Simulation summary

When the (1 1 0) surface plane of ordered PtGe0.5Si0.5 [P4mm] (film thickness 4.9 Å) is calculated with GGA-PBEsol, the avg. NN distance rNN is 2.455 Å, the slab thickness d between the centres of the outermost atoms is 2.566 Å and the shortest interatomic distance is 2.435 Å.

We ran GGA-PBEsol on a two-dimensional crystal of Bi5 Sb1 Se9 and found that its avg. NN distance rNN is 2.850 Å, its thickness d from the bottommost to the topmost atom is 6.955 Å, its lattice parameter a is 7.089 Å, its Sb–neighbour distance averaged over the 6 closest atoms is 2.889 Å and its Bi–neighbour distance averaged over the 6 closest atoms is 2.947 Å.

When the (1 0 0) surface plane of ordered Sc0.6In0.4N [C2/m] (film thickness 9.3 Å) is calculated with GGA-PBEsol, the avg. NN distance rNN is 2.088 Å, the slab thickness d between the centres of the outermost atoms is 8.156 Å and the shortest interatomic distance is 2.003 Å.

We ran rev-vdW-DF2 on a two-dimensional crystal of ordered GeS0.5Se0.5 [P2_1/m] (1 layer thick) and found that its avg. NN distance rNN is 2.468 Å, its thickness d from the bottommost to the topmost atom is 2.504 Å, its lattice parameter a is 3.831 Å and its lattice parameter b is 4.283 Å.

We ran GGA-PBEsol on the (100) surface of Li2Sn5 [P4/mbm] (5.1 Å film) and found that its avg. NN distance rNN is 2.898 Å, its slab thickness d between the centres of the outermost atoms is 2.682 Å and its shortest interatomic distance is 2.865 Å.

When the (0 1 0) surface plane of Hf1 N6 Zr5 [C2/m] (film thickness 4.8 Å) is calculated with GGA-PBEsol, the avg. NN distance rNN is 2.199 Å, the slab thickness d between the centres of the outermost atoms is 3.063 Å and the shortest interatomic distance is 2.188 Å.

We ran GGA-PBE on the (0 1 0) surface plane of Be3 Mg1 O4 [Cm] (film thickness 4.3 Å) and found that its avg. NN distance rNN is 1.608 Å, its slab thickness d between the centres of the outermost atoms is 3.277 Å and its shortest interatomic distance is 1.518 Å.

We ran PBE+D3(BJ) on a two-dimensional crystal of rhombohedral tungsten(IV) sulfide (5-layer slab) and found that its avg. NN distance rNN is 2.408 Å, its thickness d from the bottommost to the topmost atom is 27.38 Å and its average interlayer spacing is 6.056 Å.